{"compound": "bare Ru(0001) surface", "system": "reaction Ta(NtBu)(NMe2)3 → C10H26N4Ta* + H* (by C-H scission; Ta(NtBu)(NMe2)3 = (tert-butylimido)tris(dimethylamido)tantalum) at a full inhibitor layer of butanethiol (bound by BuSH → C4H9S* + ½ H2; 5.7 per nm²), 1.57 nm² cell", "method": "optB88-vdW//r²SCAN+rVV10", "remark": "not checked against measurements; a surface atom is drawn up, over an unknown barrier; from a constrained structure, not a true saddle", "transition-state energy (relative to the separated reactants) [eV]": 4.41, "activation barrier (from the adsorbed state) [eV]": 5.39, "shift of the transition-state energy by the inhibitor (inhibited less uninhibited surface, each at its best site) [eV]": 7.08}
{"compound": "amorphous HfO2 with 6.7 OH/nm²", "system": "reaction HfCl4 → HfCl3* + Cl* at a full inhibitor layer of butyl(dimethylamino)dimethylsilane (bound by SiMe2(nBu)(NMe2) + H* → SiC6H15* + C2H7N; 2.5 per nm²), 1.19 nm² cell", "method": "ωB97M-V//r²SCAN+rVV10", "remark": "not checked against measurements; one patch of a glass that a learned potential made; the top may be a constrained point on the way into the layer; the top of the way in, as none of the reaction's own was located", "transition-state energy (relative to the separated reactants) [eV]": 0.65, "shift of the transition-state energy by the inhibitor (inhibited less uninhibited surface, each at its best site) [eV]": 3.20}
{"compound": "TiN(111) covered by a complete O layer continuing the N sublattice, with H on one third of the O atoms", "system": "reaction Mo(PhEt)2 → MoC8H10(H)* + C8H10* (addition of the surface's O-H to its PhEt ligand and its Mo, with what it took from the surface in brackets, in which further bonds part too; Mo(PhEt)2 = bis(ethylbenzene)molybdenum), 1.62 nm² cell, gas at 10 Pa", "method": "transition-state theory on r²SCAN+rVV10", "remark": "this method missed its lab check on sticking probabilities", "Arrhenius activation energy of the reaction from the adsorbed state (250 °C) [eV]": 1.94, "log10 of the prefactor of the reaction from the adsorbed state in s⁻¹ (250 °C)": 13.4, "log10 of the rate constant of the reaction from the adsorbed state in s⁻¹ (250 °C)": -5.3, "log10 of the reverse rate constant in s⁻¹ (250 °C)": -6.2, "log10 of the reaction probability per collision (250 °C)": -12.0}
{"compound": "bare W(110)", "system": "reaction [C6H6N]* + Ta(NMe2)5 → NMe2* + [C6H6N]Ta(NMe2)4* (Ta(NMe2)5 = pentakis(dimethylamido)tantalum) at a full inhibitor layer of aniline (bound by aniline → C6H6N* + ½ H2; 2.7 per nm²), less one molecule per cell,, 1.48 nm² cell, gas at 10 Pa", "method": "transition-state theory on rev-vdW-DF2//r²SCAN+rVV10", "remark": "not checked against measurements; from a constrained structure, not a true saddle; with estimated vibrations", "Arrhenius activation energy of the reaction from the adsorbed state (250 °C) [eV]": 1.85, "log10 of the rate constant of the reaction from the adsorbed state in s⁻¹ (250 °C)": -8.3, "log10 of the reverse rate constant in s⁻¹ (250 °C)": -3.7, "log10 of the reaction probability per collision (250 °C)": -20.0}
{"compound": "bare Cu(111) surface", "system": "reaction MoO2Cl2 → MoO2Cl* + Cl* at a full inhibitor layer of acetic acid (bound by AcOH → C2H3O2* + ½ H2; 6.7 per nm²), less one molecule per cell,, 1.48 nm² cell, gas at 10 Pa", "method": "transition-state theory on rev-vdW-DF2//r²SCAN+rVV10", "remark": "not checked against measurements; from a constrained structure, not a true saddle; the inhibitors move aside, over an unknown barrier; the top is only an upper limit; the top may be a constrained point on the way into the layer; with estimated vibrations", "log10 of the reverse rate constant in s⁻¹ (400 °C)": 7.3}
{"compound": "amorphous SiO2 with 4.1 OH/nm²", "system": "reaction O-[C10H23Si]* + Ru(EtCp)2 → O-Ru(EtCp)* + [C10H23Si]EtCp (Ru(EtCp)2 = bis(ethylcyclopentadienyl)ruthenium) at a full inhibitor layer of (dimethylamino)dimethyl(octyl)silane (bound by SiMe2(nOct)(NMe2) + H* → SiC10H23* + C2H7N; 2.8 per nm²), less one molecule per cell,, 1.45 nm² cell, gas at 10 Pa", "method": "transition-state theory on HSE06-D3(BJ)//r²SCAN+rVV10", "remark": "not checked against measurements; from a constrained structure, not a true saddle; one patch of a glass that a learned potential made; the final products' energy is unknown; the reference layer relaxed to a lower form; the slab has a lower form; with estimated vibrations", "log10 of the net rate per site in s⁻¹, ignoring competing reactions (150 °C)": -63.6, "log10 of the net rate per site in s⁻¹, ignoring competing reactions (250 °C)": -52.1, "log10 of the net rate per site in s⁻¹, ignoring competing reactions (350 °C)": -44.2}